Simulation summary

vdW-DF2 run on Rb4Ta3NbO12 (Im-3m) finished: ΔH_f = -2.93 eV per atom
GGA-PBEsol run on Sr4SeS2Te (Pmmm) finished: ΔH_f = -2.00 eV per atom
PET-OMat-S (machine-learned potential) run on Mg2Zn3S2SeTe2 (Cm) finished: ΔH_f = -0.81 eV per atom
r²SCAN-L run on RuNi2Ag (R-3m) (remark: doubtful: it includes the strain energy of another functional's geometry) finished: ΔH_f = 0.23 eV per atom
RPA@r²SCAN run on MoV2 (Fd-3m) finished: ΔH_f = 0.02 eV per atom
PET-OMat-S (machine-learned potential) run on W2Nb (Cmmm) finished: ΔH_f = -0.04 eV per atom
PET-OMat-S (machine-learned potential) run on Al5N2P2As (R3m) finished: ΔH_f = -0.58 eV per atom
rMS-RPBEl run on Ti2AgGa (Fm-3m) finished: ΔH_f = -0.23 eV per atom
BEEF-vdW run on Ta5Pt (Cmmm) finished: ΔH_f = -0.21 eV per atom
rev-vdW-DF2 run on LaNiAs (I41md) finished: ΔH_f = -1.09 eV per atom
GGA-PBEsol run on La2CuZn (Pmm2) finished: ΔH_f = -0.18 eV per atom
PET-MAD-S 1.6 (machine-learned potential) run on TiTa2W3 (Amm2) finished: ΔH_f = -0.07 eV per atom
r²SCAN+SOC run on InAl4NAs4 (Imm2) finished: ΔH_f = -0.53 eV per atom
r²SCAN-L run on ZrTiCu (P4/nmm) finished: ΔH_f = -0.11 eV per atom
PBEsol+D3 run on Au2CaSiSe2Te2 (C2) (remark: doubtful: it includes the strain energy of another functional's geometry) finished: ΔH_f = -0.45 eV per atom
r²SCAN+D4 run on Cd3BAsO3 (P63/mmc) (remark: doubtful: it includes the strain energy of another functional's geometry) finished: ΔH_f = -1.28 eV per atom
GGA-PBEsol run on BeCdSi2P4 (I-4) finished: ΔH_f = -0.26 eV per atom
GGA-PBEsol run on HfZrCO (R3m) finished: ΔH_f = -1.83 eV per atom
r²SCAN run on TiHfAu (P4/nmm) finished: ΔH_f = -0.27 eV per atom
HSE run on Ti2S3Se (Pm) (remark: doubtful: it includes the strain energy of another functional's geometry) finished: ΔH_f = -1.42 eV per atom
HSE run on IrCu2Al4 (Cmmm) (remark: doubtful: it includes the strain energy of another functional's geometry) finished: ΔH_f = -0.56 eV per atom
LDA run on GaAlP2 (P21/m) finished: ΔH_f = -0.31 eV per atom
r²SCAN+SOC run on Ti3MoSi2 (Fmm2) finished: ΔH_f = -0.67 eV per atom
SevenNet-l3i5 (machine-learned potential) run on CsTaO3 (Cmmm) finished: ΔH_f = -2.45 eV per atom
MACE-MPA-0 (machine-learned potential) run on PdNi2In (P4/mmm) finished: ΔH_f = -0.16 eV per atom
HSE run on Ba2CuAuO4 (P4/mmm) finished: ΔH_f = -1.52 eV per atom
LDA run on Hf2ZrPt3Ni3Zn3 (Imm2) (remark: doubtful: it includes the strain energy of another functional's geometry) finished: ΔH_f = -0.65 eV per atom
GGA-PBEsol run on scheelite-type YVO4 (I4_1/a) finished: ΔH_f = -3.07 eV per atom
r²SCAN run on MgZn2O3 (Immm) finished: ΔH_f = -2.05 eV per atom
r²SCAN run on Ti3Ir2AgGaAl2 (Amm2) finished: ΔH_f = -0.66 eV per atom
MACE-MPA-0 (machine-learned potential) run on SrLu2S4 (Fd-3m) finished: ΔH_f = -2.06 eV per atom
r²SCAN run on In4Au4BiSb3 (P-43m) finished: ΔH_f = -0.07 eV per atom